Calculated properties

* amorphous InGaO_x (In/Ga = 1/1), O atom (bonded to 2 In and 1 Ga; 3.58 Å from the defect) at an O vacancy (charge +2; the missing O was bonded to 2 In and 1 Ga; nearest metals In at 2.1 Å, In at 2.7 Å, Ga at 3.0 Å, Ga at 3.0 Å and Ga at 3.2 Å): HSE06 on r²SCAN geometries (remark: such values missed their lab check; a learned potential made the glass; includes a lasting rearrangement of the glass) C_Q (e²qQ/h) of ¹⁷O 5.98 MHz
* a free-standing (011) film of 8 cation layers cut from polar orthorhombic (Pca21) ZrO2, polar axis c, with 1 × (O replaced by NH) on each face per 38 Å² cell: r²SCAN+rVV10 (remark: not checked against measurements; it may have no barrier to the lower form; only metastable) cation sublattice layer spacing L1–L2 (L1 at the positive face of the polarization P) 1.396 angstrom, cation sublattice layer spacing L2–L3 (L1 at the positive face of the polarization P) 2.024 angstrom, cation sublattice layer spacing L3–L4 (L1 at the positive face of the polarization P) 1.728 angstrom, cation sublattice layer spacing L4–L5 (L1 at the positive face of the polarization P) 2.028 angstrom, cation sublattice layer spacing L5–L6 (L1 at the positive face of the polarization P) 1.561 angstrom, cation sublattice layer spacing L6–L7 (L1 at the positive face of the polarization P) 1.949 angstrom
* reaction SiCl* → Cl* + Si* on Ni-terminated δ-Ni2Si(100) (axes b < a < c) precovered with 15.3 Si per nm², 1.05 nm² cell: optB88-vdW//rev-vdW-DF2 (remark: not checked against measurements; the surface itself rearranges) reaction energy for separately adsorbed reactants and products -0.01 eV
* AlN, V_{N}-B_{Al} pair, charge 0, spin 1/2, about Cs symmetry: r²SCAN on HSE06 geometries spin population summed over all Al atoms 0.25 electrons, spin population summed over all B atoms 0.53 electrons, spin population summed over all N atoms 0.21 electrons
* amorphous In-Ga-Zn oxide (In:Ga:Zn = 1:1:2), Zn atom (bonded to 4 O; 3.85 Å from the defect) at interstitial H (charge -1; as H on metal; nearest metals Zn at 1.6 Å, In at 1.9 Å, Ga at 2.5 Å, Ga at 3.0 Å and Ga at 3.4 Å): LAK on r²SCAN geometries (remark: such values missed their lab check; a learned potential made the glass; usually not the lowest form at this charge; includes a lasting rearrangement of the glass) ⁶⁷Zn quadrupolar coupling constant C_Q 21.7 MHz
* amorphous In-Ga-Zn oxide (In:Ga:Zn = 5:1:3), In atom (bonded to 5 O; to 6 O without the defect; 2.67 Å from the defect) at interstitial H (charge -1; as a hydroxyl; nearest metals Ga at 2.3 Å, Zn at 2.4 Å, In at 2.7 Å, Zn at 2.8 Å and In at 2.9 Å): r2SCAN (remark: not checked against measurements; a learned potential made the glass; it may ionize in a larger cell; metals trap two of the electrons, and in HSE06 such forms are almost never as stable as charge +1; includes a lasting rearrangement of the glass; without the cell's charged background, about 0.2 eV higher per unit of positive charge; with the core hole its sign may differ) In 1s binding energy shift without final-state effects, relative to the In average in the defect-free film 0.14 eV, initial-state indium 1s core-electron binding energy minus that of the same atom without the defect 0.59 eV
* reactant-side complex (gas-phase ligand exchange, ScHCl2 + BH3 → ScH2Cl + BH2Cl), singlet: ωB97X-D3(BJ) d(Sc–Cl) for the bond broken by the reaction 2.27 angstrom, Mayer bond index of the Sc-Cl bond that the reaction cleaves 1.11, d(B–H) for the bond broken by the reaction 1.25 angstrom, Mayer bond index of the B-H bond that the reaction cleaves 0.71, separation of the scandium and hydrogen atoms between which the reaction forms a bond 2.08 angstrom, scandium-hydrogen bond order from Mayer analysis for the bond that the reaction forms 0.26
* gaseous Ge(dmae)2, name: bis(2-dimethylaminoethoxo)germanium: PBE0-D3(BJ)//ωB97X-D3(BJ) (remark: not checked against measurements; the ion is at best metastable) adiabatic EA (anion rearranges during geometry optimization) -0.51 eV, vertical detachment energy of the isomerized anion 0.78 eV
* aqueous dissociation ([Bi(C2H3O2)(H2O)6]^2+ = [Bi(C2H3O2)(OH)(H2O)4]^+ + H2O + H^+), ligand, in any protonation state: acetate: ωB97M-V/SMD//B3LYP-D4 with 12 explicit outer waters (remark: this method missed its lab check; the method's mean absolute error on like measurements is 1.6 log units; a structure keeps a stray imaginary mode) acid dissociation constant (pKa) at 25 °C 2.3, Δ_rG° at 25 °C 13.3 kJ/mol
* insertion CrO2Cl2(g) + SiF2(g) → CrO2(SiClF2)Cl(g): ωB97M-V//ωB97X-D3(BJ) (remark: this method missed its lab check on transition metals' reaction enthalpies; a species has a lower, rearranged form) ΔH_rxn at 298 K -182.1 kJ/mol, Gibbs free energy of reaction at 100 °C and 1 bar -125.0 kJ/mol, Gibbs free energy of reaction at 200 °C and 1 bar -108.7 kJ/mol, Gibbs free energy of reaction at 300 °C and 1 bar -92.5 kJ/mol, Gibbs free energy of reaction at 400 °C and 1 bar -76.3 kJ/mol
* monoclinic HfO2 [P21/c], O_{i}-Sn_{Hf} pair, charge +1, spin 1/2, about C1 symmetry, nucleus: O with 3 Hf at 2.03 to 2.11 Å, 4.65 Å from the atom with the most spin: r²SCAN on HSE06 geometries ¹⁷O nuclear quadrupole coupling e²Qq/h -0.64 MHz, integrated spin magnetization in the atom's Voronoi volume 0.021 electrons
* wurtzite GaN [P63mc], Li on Ga's site next to S on N's site, charge +1, spin 1, about Cs symmetry, nucleus: S with 3 Ga at 2.26 to 2.29 Å and 1 Li at 2.29 Å, part of the defect, 3.13 Å from the atom with the most spin: PBEsol on HSE06 geometries (remark: the isotropic part lacks core polarization) isotropic ³³S hyperfine constant 9.96 MHz, ³³S anisotropic hf interaction constant b (A_parallel = a_iso + 2b) 2.74 MHz
* beta-Si3N4 [P63/m], C_{Si}-Al_{Si} pair, net spin 1 μB at charge 0 and 0 μB at charge -1, in a metastable form at charge -1: HSE06 (remark: such values missed their lab check) photoluminescence linewidth at 0 K for recombination of a conduction-band electron with the defect in charge state 0 0.65 eV, luminescence band width at 0 K for capture of a hole by the defect with charge -1 0.58 eV
* N_S-doped HfS2 (P-3m1) at 1.04% site fraction, 3.1×10²⁰ N/cm³, bulk layered crystal, periodic array of neutral dopants, at the undoped r2SCAN+rVV10 lattice, no spin-orbit coupling: LAK on r²SCAN+rVV10 geometries (remark: not checked against measurements) Fermi energy below the valence band edge for jellium doping of the pure host to the same hole density 0.063 eV
* HfZrO4 [Pc], Mg_{Hf}-C_{O} pair, polar orthorhombic phase, Hf and Zr in alternate (001) planes, charge +1, spin 1/2, on the O site with 2 Hf and 1 Zr at a mean 2.11 Å, about C1 symmetry, nucleus: O with 1 C at 1.41 Å, 2 Zr at 2.17 to 2.34 Å and 1 Mg at 2.31 Å, 1.41 Å from the atom with the most spin: PBEsol on HSE06 geometries (remark: this charge is never the stable one) a_iso(¹⁷O) -4.22 MHz, ¹⁷O dipolar hyperfine coupling T (A∥ = a_iso + 2T) -13.3 MHz, ¹⁷O nuclear quadrupole coupling e²Qq/h -7.07 MHz, integrated spin magnetization in the atom's Voronoi volume 0.082 electrons
* ZrSiO4 glass, reaction Si-O + NH3 → Si-NH2 + H-O of one molecule with one Si-O bond, at one 1.64 Å bond picked as typical, with the attacked Si bonded to 4 O, and the leaving O to 1 Si and 2 Zr at angles of 113° and 132° to the bond, with the molecule beside it, before it reacts: r²SCAN+rVV10 (remark: a learned potential made the glass; other bonds change too) attacked-Si Bader charge 3.22 e, Bader charge on the leaving O atom -1.52 e, q_Bader(N of the molecule) -1.29 e, atoms-in-molecules (AIM) net charge of the transferred hydrogen 0.47 e